First-principles data

r²SCAN ΔSCF on r²SCAN+rVV10 geometries predicts that a surface Al atom (bonded to 5 O; 1.5 Å below the adsorbate-free surface's top heavy atom) beside reacted SiMe3F (split into C2H6FSi (on Al and O) and CH3 (on Al)) on pristine α-Al2O3(0001) (coverage = 0.73/nm2) (remark: its lab check passed, but had no case like this; its calibration, in a metal, may not carry over; other products may be lower) has a core-level Al 2p3/2 binding energy (from the vacuum level of the adsorbate-free surface, calibrated to one measured line) of 78.95 eV.